1. Ac3Ga2RhO9 in P-3m1: DFT-r2SCAN calculated minimum direct band gap 1.72 eV, calculated electronic band gap Eg with SOC included 1.70 eV
2. monoclinic Ga3Au2Mg2 in C2/m: DFT-r2SCAN worst-axis ρ0λ 15.8 ×10⁻¹⁶ Ω m²
3. tetragonal Sn2Ni9Fe in P4/mmm: DFT-r2SCAN electron occupation of the 3d subshell per iron atom 6.5, iron 3d band centre (filled states only, Fermi level at zero) -3.73 eV, electron occupation of the 3d subshell per nickel atom 8.9, nickel 3d band centre (filled states only, Fermi level at zero) -2.02 eV, electron occupation of the 5s subshell per tin atom 1.5, tin 5s band centre (filled states only, Fermi level at zero) -8.64 eV
4. Ba6Y2Fe4O15 in P2/c: r2SCAN+U ΔHf -2.77 eV/atom
5. orthorhombic PtNa2O2 in Immm: DFT-r2SCAN modulus of rigidity (G) 31.2 GPa, Young's modulus (Y) 82.6 GPa, negative ratio of transverse to axial strain 0.33, mass density 6.71 g/cc, K 75.5 GPa, universal anisotropy index (5G_V/GR + KV/KR − 6) 3.6
6. tetragonal C20H8O6 in I41md: r2SCAN+rVV10 energy spacing of the two uppermost valence bands 0.00 eV
7. Co2Pt3Zn in P4/mmm: DFT-r2SCAN volume per atom 13.7 Å³ per atom
8. monoclinic USrNa2Br8 in P2/m: r2SCAN+U hole mass 16° off the bc-plane normal 4.3 m₀, hole eff. mass (16° from c) 9.5 m₀, hole effective mass along [010] 20 m₀
9. triclinic KMo2P4O14 in P-1: r2SCAN+U ΔHf -2.42 eV/atom
10. monoclinic PtCa3Sr in C2: DFT-r2SCAN electronic density of states N(EF) with SO coupling 0.58 per eV per atom
11. tetragonal Zn4Mg4Ba5 in I4/m: DFT-r2SCAN elastic tensor component C16 2.2 GPa
12. triclinic C4H15N9O12 in P-1: r2SCAN+rVV10 nearest-neighbour H–O distance 0.99 Å, nearest-neighbour H–N distance 1.02 Å, nearest-neighbour C–H distance 1.09 Å, nearest-neighbour O–N distance 1.24 Å, nearest-neighbour C–N distance 1.29 Å
13. tetragonal CoMoTa2 in P4/mmm: DFT-r2SCAN log-log slope of magnetic moment versus volume 1.48, K 221 GPa
14. Na2MgMnO4 in P2/m: r2SCAN+U electron density-of-states effective mass 3.6 m₀, effective density of states at the conduction band edge at 300 K 1.7e+20 per cm³, ΔE to next CB (same spin) 0.87 eV, mh* 3.1 m₀, hole DOS effective mass 8.7 m₀, effective density of states for holes at T = 300 K 6.5e+20 per cm³
15. CaSc4Au5 in P4/mmm: DFT-r2SCAN volume-specific absorption cross-section σ_abs/V of a small sphere in H₂O (400–700 nm) 28 μm²/μm³, volume-specific absorption cross-section σ_abs/V of a small sphere in H₂O (700–1350 nm) 8.0 μm²/μm³
16. orthorhombic UCe2S6 in Immm: DFT-r2SCAN ΔHf -1.96 eV/atom